{"formula": "cubic Cu4AuGd", "sg": "F-43m", "case": "zinc dopant on a copper site, 1 out of 16", "xc": "SevenNet-0 (machine-learned potential)", "substitutional energy [eV]": -0.1}
{"formula": "six-layer hexagonal barium ruthenate", "case": "lanthanum dopant on a barium site (site 1 of 2), 1 out of 6", "xc": "MACE-MPA-0 (machine-learned potential)", "substitutional energy [eV]": -1.7}
{"formula": "tetragonal Ni3Ta2", "sg": "P4/nmm", "case": "hafnium dopant on a tantalum site (10-fold site), 1 out of 16", "xc": "PBEsol", "substitutional energy [eV]": -0.4}
{"formula": "orthorhombic ordered Sn0.125Ge0.125Si0.75", "sg": "Pmm2", "case": "carbon dopant on a germanium site, 1 out of 4", "xc": "PBEsol", "substitutional energy [eV]": 1.6}
{"formula": "monoclinic Mo3VNb", "sg": "C2/c", "case": "tungsten dopant on a molybdenum site (next to 7 Mo, 6 Nb and 1 V), 1 out of 18", "xc": "r2SCAN+rVV10", "remark": "doubtful: it includes the strain energy of another functional's geometry", "substitutional energy [eV]": 0.0}
{"formula": "Ti2TaAl9", "sg": "P-1", "case": "Zn substituting for Al (site 3 of 4), 1 in 18", "xc": "PET-MAD-S 1.6 (machine-learned potential)", "substitutional energy [eV]": 0.4}
{"formula": "trigonal MoZrSe3Te", "sg": "P3m1", "case": "phosphorus dopant on a selenium site (site 3 of 3), 1 out of 12", "xc": "LDA", "remark": "doubtful: it includes the strain energy of another functional's geometry", "substitutional energy [eV]": 1.3}
{"formula": "cubic uranium trisilicide", "sg": "Pm-3m", "case": "lutetium dopant on a uranium site, 1 out of 8", "xc": "HSE06", "substitutional energy [eV]": 0.6}
{"formula": "hexagonal Al5Co2", "sg": "P63/mmc", "case": "zinc dopant on a cobalt site (6-fold site), 1 out of 8", "xc": "PBEsol", "substitutional energy [eV]": 2.6}
{"formula": "rhombohedral Bi2ScLaO6", "sg": "R3", "case": "silicon dopant on a bismuth site (site 2 of 2), 1 out of 6", "xc": "r2SCAN", "remark": "doubtful: the cells may differ in a second way, such as a distortion that only some of them made, so their differences needn't come from the stated change", "substitutional energy [eV]": -3.7}
{"formula": "InGa3N3As", "sg": "Cm", "case": "P substituting for N (next to 3 Ga and 1 In), 1 in 12", "xc": "HSE06", "remark": "doubtful: it includes the strain energy of another functional's geometry", "substitutional energy [eV]": -0.4}
{"formula": "tetragonal AuVTi2", "sg": "P4/mmm", "case": "cadmium dopant on a gold site, 1 out of 8", "xc": "r2SCAN", "substitutional energy [eV]": 1.2}
{"formula": "tetragonal In2Cu3PdZr2", "sg": "P-4m2", "case": "tin dopant on an indium site, 1 out of 8", "xc": "PET-OMat-S (machine-learned potential)", "substitutional energy [eV]": 0.0}
{"formula": "Rh3Zn", "sg": "I4/mmm", "case": "Li substituting for Zn, 1 in 8", "xc": "PBEsol", "substitutional energy [eV]": 0.6}
{"formula": "monoclinic GaCa2GeAs", "sg": "P21/m", "case": "phosphorus dopant on a germanium site, 1 out of 6", "xc": "HSE06", "substitutional energy [eV]": -0.4}
{"formula": "rhombohedral BiY2Te", "sg": "R-3m", "case": "selenium dopant on a tellurium site, 1 out of 7", "xc": "LDA", "remark": "doubtful: it includes the strain energy of another functional's geometry", "substitutional energy [eV]": -0.7}